First-principles data

crystal	symmetry	system	theory	remark	result
the gas-phase reaction BiH2(NEtMe) → BiH3 + MeN=CHMe	-	-	ωB97M-V//PBE0-D3(BJ)	not checked against measurements	ΔH‡_298K for a single step 245.0 kJ mol⁻¹; one-step free-energy barrier, ΔG‡, at T = 298 K and p = 1 bar 247 kJ mol⁻¹; one-step free-energy barrier, ΔG‡, at T = 500 K and p = 1 bar 247 kJ mol⁻¹; one-step free-energy barrier, ΔG‡, at T = 700 K and p = 1 bar 247 kJ mol⁻¹
reaction SiICH3(a) → SiCH3(a) + I(a) on PtSi(011), Si termination, b < a < c axis convention	-	-	optB88-vdW//rev-vdW-DF2	not checked against measurements	reaction energy with each species adsorbed separately -0.42 eV
strained Ge0.875Sn0.125(001)-(2×1):H, lattice-matched in plane to Ge (strain −1.9%)	-	reaction H* + H* → H2(g) (recombinative desorption) at neighbouring atoms of two dimers in one row (Ge-H and Ge-H), 2.56 nm² simulation cell	transition-state theory on HSE06-D3(BJ)//r²SCAN+rVV10	r2SCAN+rVV10 missed its lab check on barriers; one random arrangement of the alloy	log10 of the rate coefficient for crossing the barrier, in s⁻¹, at 300 °C 0.2; log10 of the rate coefficient for crossing the barrier, in s⁻¹, at 400 °C 2.1; log10 of the rate coefficient for crossing the barrier, in s⁻¹, at 500 °C 3.6
ferroelectric LiNbO3	R3c	interstitial Cu	DD-RSH-CAM	a lower state may be missing; a charge may not be stable; the guest may have taken a host atom's site; this method missed its lab check on levels	zero-phonon line (ZPL) for electron capture at q = +3 4.58 eV; relaxation energy for electron capture in charge state +3 1.38 eV; average phonon energy ⟨ħω⟩ for electron trapping at a defect of charge +3 72 meV; lower bound on the Huang–Rhys factor S for electron capture in charge state +3 19.1; classical CC-diagram barrier to nonradiative electron trapping by a defect of charge +3 1.84 eV; emission maximum assuming radiative electron capture by a center of charge +3 3.19 eV
diamond cubic Si	Fd-3m	C on Si's site next to Sb on Si's site, charge 0, spin 1/2, about C3v symmetry, nucleus: Si with 1 C at 1.94 Å and 3 Si at 2.36 to 2.41 Å, 1.94 Å from the atom with the most spin, mean of 3 alike	PBEsol on HSE06 geometries	the isotropic part lacks core polarization	isotropic HFCC of ²⁹Si 3.28 MHz; axial component b of the ²⁹Si hyperfine tensor (A∥ = a + 2b) -0.51 MHz
gas-phase reaction HfI4 + cyclo[NHSiH2NHSiH2] → Hf(NHSiH2NHSiH2I)I3	-	second reactant: a molecular model of a silazane ring of two Si; surface modeled: silicon nitride	transition-state theory with Eckart tunneling on r²SCAN-D4//ωB97X-D3(BJ)	not checked against measurements; a structure keeps a stray imaginary mode; overstated, as the saddle lies below the reactants	log10 rate constant (cm3 molecule-1 s-1, 100 °C, high-P limit) -14.5; log10 rate constant (cm3 molecule-1 s-1, 200 °C, high-P limit) -14.6; log10 rate constant (cm3 molecule-1 s-1, 300 °C, high-P limit) -14.7; log10 rate constant (cm3 molecule-1 s-1, 400 °C, high-P limit) -14.7
zincblende GaN with 41.7% Gd cation substitution	-	zero stress, one Ga28Gd20N48 special quasirandom structure (SQS)	r²SCAN+rVV10	-	effective CN of Ga 4.0; mean bond length of gallium atoms 1.980 Å; effective CN of Gd 4.0; mean bond length of gadolinium atoms 2.266 Å; effective CN of N 3.5; mean bond length of nitrogen atoms 2.047 Å
Ge	Fd-3m	extrinsic stacking fault on (111)	DFT-r2SCAN	-	normal displacement across the fault (positive for expansion) 0.024 Å